Computed values

Q: What does HSE06 ΔSCF on r2SCAN+rVV10 geometries give for an F atom (in F5W; bonded to W; F-W 1.88 Å) of the adsorbed product of the step S-H* + WF6 → S-WF5* + HF on zinc-blende ZnS(110) with mixed molecular and dissociated H₂S, one per top Zn, one third as SH and H (coverage 0.82 per nm²) (remark: its lab check passed, but had no case like this; the surface is metastable, as it has a lower form; the product may have lower forms; less sure, as electrons probably drifted into a level that the hole pulls down)?
A: The core-level F 1s binding energy (from the vacuum level of the adsorbate-free surface, calibrated to one measured line) is 689.22 eV.

Q: What does r2SCAN ΔSCF on r2SCAN+rVV10 geometries give for an F atom (bonded to C; one of 6 alike) of intact adsorbed octafluorocyclobutane on clean (1̄11)-oriented monoclinic ZrO₂ surface (coverage 0.75 per nm²) (remark: its lab check passed, but had no case like this)?
A: The core-level F 1s binding energy (from the vacuum level of the adsorbate-free surface, calibrated to one measured line) is 694.37 eV.

Task: estimate the r2SCAN ΔSCF on r2SCAN+rVV10 geometries result for an F atom (bonded to C; one of 5 alike) of intact adsorbed hexafluoroacetylacetone (enol) on adsorbate-free hexagonal La₂O₃(0001) (coverage 0.83 per nm²) (remark: its lab check passed, but had no case like this; a little less sure, as it converged slowly).
Answer: core-level F 1s binding energy (from the vacuum level of the adsorbate-free surface, calibrated to one measured line) 692.70 eV

Q: What does r2SCAN ΔSCF on r2SCAN+rVV10 geometries give for an F atom (bonded to Si, and to Hf of the surface; one of 2 alike) of intact adsorbed SiF4 on fluorinated monoclinic HfO2(001), with 7.6 bridging F per nm² (coverage 0.95 per nm²) (remark: its lab check passed, but had no case like this; one of several forms of this termination; the surface is metastable, as it has a lower form; at best metastable, as a reacted form is lower)?
A: The core-level F 1s binding energy (from the vacuum level of the adsorbate-free surface, calibrated to one measured line) is 691.46 eV.

Q: What does r2SCAN ΔSCF on r2SCAN+rVV10 geometries give for a surface F atom (bonded to 3 Zn; 1.8 Å below the adsorbate-free surface's top heavy atom) beside reacted ClF3 (split into ClF2 (on O and Zn) and F (on Zn)) on wurtzite ZnO(101̄0) bearing 11.9 F per nm² after fluorination (coverage 0.75 per nm²) (remark: its lab check passed, but had no case like this; the surface is metastable, as it has a lower form; other products may be lower)?
A: The core-level F 1s binding energy (from the vacuum level of the adsorbate-free surface, calibrated to one measured line) is 691.72 eV.

Task: estimate the PBEsol ΔSCF on r2SCAN+rVV10 geometries result for an F atom (bonded to B) of intact adsorbed BF3 on β-Si₃N₄(0001) surface with 6.0 OH and 6.0 NH groups per nm² (coverage 0.67 per nm²) (remark: its lab check passed, but had no case like this; the surface is metastable, as it has a lower form; a bond of the surface opens).
Answer: core-level F 1s binding energy (from the vacuum level of the adsorbate-free surface, calibrated to one measured line) 690.78 eV

Q: What does PBEsol ΔSCF on r2SCAN+rVV10 geometries give for an F atom (bonded to B) of intact adsorbed BF3 on AlN(101̄0) (clean surface) (coverage 1.08 per nm²) (remark: its lab check passed, but had no case like this; at best metastable, as a reacted form is lower; a bond of the surface opens)?
A: The core-level F 1s binding energy (from the vacuum level of the adsorbate-free surface, calibrated to one measured line) is 691.09 eV.

Q: What does r2SCAN ΔSCF give for an added F atom (bonded to 2 Hf at 2.11 to 2.35 Å with an angle of 144°; 2.4 Å into the monoclinic HfO2(010) from the electrode's outer plane) at F on O's site (2.4 Å into the monoclinic HfO2(010) from the electrode's outer plane) in a stack of monoclinic HfO₂(010) with platinum(111) top and bottom electrodes (remark: atoms' shifts narrowly missed their lab check; one small model of the interface; the oxide's binding energies are probably too high)?
A: The core-level F 1s binding energy (from the Fermi level, calibrated to one measured line) is 684.09 eV.

Q: What does HSE06 ΔSCF give for an added F atom (bonded to 2 Zn at 2.07 to 2.13 Å with an angle of 142°; 4.1 Å into the amorphous InGaZnO4 from the interface) at C on O's site with added F (charge +5; 4.4 Å into the amorphous InGaZnO4 from the interface) in a stack of simulation model 2 of a non-crystalline SiO₂ layer over non-crystalline InGaZnO₄ (remark: atoms' shifts narrowly missed their lab check; one small model of the interface; includes a wider rearrangement of the stack; an unsure alignment; atoms move off their sites)?
A: The core-level F 1s binding energy (from the valence band maximum of amorphous InGaZnO4, calibrated to one measured line) is 682.47 eV.

Q: What does PBEsol ΔSCF on HSE06 geometries give for an added F atom (bonded to 1 Ga at 1.78 Å; 0.9 Å into the amorphous SiO2 from the interface at the Ga face (0001) of GaN) at a Ga dangling bond (backed by three N) with added F (charge 0; at the interface at the Ga face (0001) of GaN) in a stack of SiO₂/GaN system (polar GaN orientations) (remark: atoms' shifts narrowly missed their lab check; one small model of the interface)?
A: The core-level F 1s binding energy (from the valence band maximum of GaN, calibrated to one measured line) is 682.54 eV.

Task: estimate the PBEsol ΔSCF on r2SCAN+rVV10 geometries result for an F atom (in F5W; bonded to W, and to Al of the surface; F-W 2.00 Å, F-surface Al 1.99 Å) of reacted WF6 (split into F5W (on Al and O) and F (on Al)) on bare amorphous Al2O3 (coverage 0.90 per nm²) (remark: its lab check passed, but had no case like this; one small patch, and a learned potential made the glass; other products may be lower; less sure, as electrons probably drifted into a level that the hole pulls down).
Answer: core-level F 1s binding energy (from the vacuum level of the adsorbate-free surface, calibrated to one measured line) 691.54 eV

Task: estimate the HSE06 ΔSCF on r2SCAN+rVV10 geometries result for a surface F atom (bonded to Si, and to Hf of the adsorbate; 0.1 Å above the adsorbate-free surface's top heavy atom) beside intact adsorbed Hf(MeCp)2Me(OMe) on a-SiO₂ (4.1 F/nm²) (coverage 0.69 per nm²) (remark: its lab check passed, but had no case like this; one small patch, and a learned potential made the glass; the surface is metastable, as it has a lower form; partly dissociated, with a bond stretched by over 18%).
Answer: core-level F 1s binding energy (from the vacuum level of the adsorbate-free surface, calibrated to one measured line) 691.44 eV